Calculated properties

At the DFT (PBEsol) level, In4Al3N7 [Imm2] shows a volume of 13.1 Å³ per atom. At the HSE06 hybrid DFT level, Cu3La4Ru [Pmm2, no. 25] shows a volume of 25.2 Å³ per atom. At the r2SCAN meta-GGA level, BaRhZn2 [R3m, no. 160] shows a volume of 23.6 Å³ per atom. According to rVV10, NbS2Se2W [C2/m, no. 12] has a volume of 20.9 Å³ per atom. At the SOGGA level, Ge4SSeSn4Te6 [I4mm, no. 107] shows a volume of 26.6 Å³ per atom. According to PET-MAD-S 1.6 (machine-learned potential), RbNaMg2Bi2 [P4mm] has a volume of 33.7 Å³ per atom. At the EAM (force field) level, Fe2NiPd2Pt5 [P1, no. 1] shows a volume of 13.6 Å³ per atom. According to r2SCAN meta-GGA, Bi2FInO4 [C2/m, no. 12] has a volume of 14.1 Å³ per atom.